Task: estimate the r²SCAN result for RhSi on Si(001), with segregated Sr.
Answer: interface energy 0.93 J/m²